{"compound": "MgTe₂O₅", "space_group": "Pbcn, #60", "system": "Cl at the O position, 8d site (0.19, 0.21, 0.18), growth conditions most favorable to the defect", "method": "r2SCAN with HSE06 band edges", "formation energy E_f of the defect with charge +1 for a Fermi level at the top of the valence band [eV]": 0.30, "formation energy E_f of the defect with charge 0 for a Fermi level at the top of the valence band [eV]": 2.60, "formation energy E_f of the defect with charge -1 for a Fermi level at the top of the valence band [eV]": 4.36}
{"compound": "Zn₂OS", "space_group": "I-42d, #122", "system": "F at the S position", "method": "HSE06", "transition level ε(1+/0) measured from the VBM [eV]": 2.53, "transition level ε(1+/0) measured down from the CBM [eV]": 0.03}
{"compound": "ScOCl", "space_group": "Pmmn", "system": "O vacancy", "method": "r2SCAN+rVV10 with HSE06 band edges", "transition level ε(1−/2−) measured from the VBM [eV]": 5.80, "transition level ε(1−/2−) measured down from the CBM [eV]": 0.20}
{"compound": "MgZnSi₂As₄", "space_group": "I-4, #82", "system": "(101) facet, terminated by half a plane of As, with Zn beneath, from the bulk band edges", "method": "HSE06", "VBM depth below vacuum [eV]": 5.12}
{"compound": "La4Ga2O9", "space_group": "P21/c", "system": "(011) surface, ending in 2 O (out of 3 O) over O, O, 2 Ga, 2 La, O (out of 3 O) and O", "method": "r2SCAN", "theoretical E_g(surface) [eV]": 3.23}
{"compound": "PbSb2O6-type SrSb2O6", "space_group": "P-31m", "system": "(0001) surface, ending in half a plane of Sr over 3 O", "method": "r2SCAN", "specific surface energy [J m⁻²]": 0.92}
{"compound": "TaMo₂B₂", "space_group": "P4/mbm, #127", "system": "(100) facet, Mo-terminated, with B beneath", "method": "r2SCAN", "outward relaxation of surface Mo atoms relative to the slab center [Å]": -0.24}
{"compound": "Mg₂CdO₃", "space_group": "P-3m1, #164", "system": "(10-12) facet, Mg₂CdO₃-terminated, with Mg₂CdO₃ beneath, from the bulk band edges", "method": "r2SCAN", "EA [eV]": 2.50}
{"compound": "MgB₉N", "space_group": "R-3m, #166", "system": "P at the N position, growth conditions most conducive to defect formation", "method": "r2SCAN with HSE06 band edges", "formation energy with the Fermi level at midgap [eV]": 1.85}
{"compound": "Zn₃BeTe₄", "space_group": "P-43m, #215", "system": "Zn self-interstitial", "method": "r2SCAN+rVV10 with HSE06 band edges", "remark": "further charges may be stable", "emission bandwidth at room temperature for electron capture by a center of charge +1 [eV]": 0.26}
{"compound": "C49 HfSi2", "space_group": "Cmcm", "system": "(021) surface, ending in Si over Si and Hf", "method": "r2SCAN", "specific surface energy [J m⁻²]": 1.40}
{"compound": "magnesium peroxide", "space_group": "Pa-3, #205", "system": "N at the O position", "method": "r2SCAN with HSE06 band edges", "emission bandwidth at room temperature for electron capture by a center of charge 0 [eV]": 0.97}
{"compound": "CaY₂S₄", "space_group": "Pnma, #62", "system": "Tb at the Ca position", "method": "r2SCAN with HSE06 band edges", "remark": "further charges may be stable; 4f levels left out", "transition level ε(1+/0) measured from the VBM [eV]": 2.43, "transition level ε(1+/0) measured down from the CBM [eV]": 0.03}
{"compound": "C₁₂H₈MnN₄S₂", "space_group": "C2/c, #15", "system": "(010) facet, terminated by 4 H (out of MnH₄S₂), with 2 C, 2 C, 2 C, 2 C, 2 H, C₂N₂, 2 H, MnS₂ (out of MnH₄S₂) and 2 C beneath", "method": "r2SCAN+rVV10", "depth of empty surface states below the conduction band minimum [eV]": 0.85, "mean of the two principal surface stresses (tension positive) [N/m]": 0.1}
{"compound": "SrHfSi₃O₉", "space_group": "P-6c2, #188", "system": "Al at the Hf position", "method": "r2SCAN with HSE06 band edges", "remark": "further charges may be stable", "0–0 transition energy for electron capture starting from charge state 0 [eV]": 4.69, "reorganization energy for electron capture by the q = 0 defect [eV]": 1.47, "mean phonon energy E_ph for capture of an electron by the 0 charge state [meV]": 80, "Huang–Rhys factor (lower bound) for electron capture in the 0 charge state": 18.4, "classical barrier for nonradiative electron capture in the 0 charge state [eV]": 1.77, "free-to-bound emission peak (radiative electron capture, initial q = 0) [eV]": 3.23}
{"compound": "ordered Mg₀.₅Zn₀.₅Se", "space_group": "P3m1, #156", "system": "(10-10) facet, ZnSe-terminated, with MgSe beneath, from the bulk band edges", "method": "r2SCAN+rVV10", "VBM depth below vacuum [eV]": 6.54}